{"formula": "amorphous In-Ga-Zn oxide (In:Ga:Zn = 2:1:3)", "case": "Ga atom (neighbours O at 1.85, 1.93, 1.94 and 2.05 Å; H at 1.65 Å; nearest metal Zn at 2.70 Å; 1.65 Å from the defect) at interstitial H (charge -1; as H on metal; nearest metals Ga at 1.6 Å, In at 1.9 Å, Zn at 2.7 Å, Zn at 3.0 Å and Ga at 3.2 Å)", "xc": "r2SCAN meta-GGA", "remark": "such values missed their lab check; a learned potential made the glass; usually not the lowest form at this charge; the sign means little, as η is near 1", "quadrupole coupling C_Q of ⁷¹Ga [MHz]": -12.7, "field-gradient asymmetry η": 0.95}
{"formula": "amorphous indium gallium zinc oxide with an atomic ratio of In:Ga:Zn = 3:2:1", "case": "Ga atom (bonded to 4 O; 2.79 Å from the defect) at interstitial H (charge +1; as a hydroxyl; nearest metals Ga at 2.4 Å, Zn at 2.5 Å, Ga at 2.8 Å, Zn at 2.9 Å and Ga at 3.1 Å)", "xc": "HSE06 on r²SCAN geometries", "remark": "such values missed their lab check; a learned potential made the glass; the sign means little, as η is near 1", "quadrupole coupling C_Q of ⁷¹Ga [MHz]": -8.6}
{"formula": "amorphous Ga2O3", "case": "Ga atom (bonded to 5 O; 3.04 Å from the defect) at an O vacancy (charge +2; the missing O was bonded to 3 Ga; nearest metals Ga at 2.4 Å, Ga at 2.7 Å, Ga at 2.8 Å, Ga at 3.0 Å and Ga at 3.0 Å)", "xc": "LAK on r²SCAN geometries", "remark": "such values missed their lab check; a learned potential made the glass", "quadrupole coupling C_Q of ⁷¹Ga [MHz]": -17.7}
{"formula": "a-In-Ga-O (cation ratio In:Ga = 1:2)", "case": "Ga atom (bonded to 4 O at 1.81 to 1.93 Å), defect-free, quenched sample 8", "xc": "LAK on r²SCAN geometries", "remark": "such values missed their lab check; a learned potential made the glass", "quadrupole coupling C_Q of ⁷¹Ga [MHz]": -26.8}